Simulation summary

| formula | space group | system | theory | result |
|---|---|---|---|---|
| V2AlF9 | #164 | - | HISS | calculated energy gap between occupied and unoccupied states 4.521 eV; largest atomic spin magnetic moment 1.665 μ_B |
| V3FeGaSe8 | #160 | neutral vacant Se site (next to 3 V), 26-atom cell | HSE | net spin magnetic moment per cell 14 μ_B; largest atomic spin magnetic moment 3.343 μ_B |
| HfCoGe | #62 | (001) facet, 10.7 Å film | DFT-LDA | average DOS within approximately ±0.2 eV of the Fermi level 0.920 states/eV per atom |
| Ba2Au6Ge3 | #157 | neutral Ge-on-Au antisite (4-fold site), 33-atom cell, from the pure elements | PET-MAD-S 1.6 (machine-learned potential) | energy of formation 0.3 eV |
| ZrBrCl | #160 | two-dimensional crystal, 4 layers | r²SCAN+D3(BJ) | ⟨d_NN⟩ 2.652 Å; distance between the outermost atomic planes 23.55 Å; mean interlayer d-spacing 6.669 Å |
| Zr4AlGe7 | C2 | neutral Al-on-Ge antisite (site 5 of 5), 48-atom cell | r²SCAN | average DOS within approximately ±0.4 eV of the Fermi level 0.227 states/eV per atom |
| Y2MnAuC | #123 | O-on-C substitution, 1 in 6 | PBEsol+DMFT | largest persistent d-electron local moment in the paramagnet 3.166 μ_B; maximum equal-time d-shell moment 3.405 μ_B |
| Mg4Ag3Sn | #166 | (11-20) facet, 4.7 Å film | HSEsol | average DOS within approximately ±0.2 eV of the Fermi level 0.301 states/eV per atom |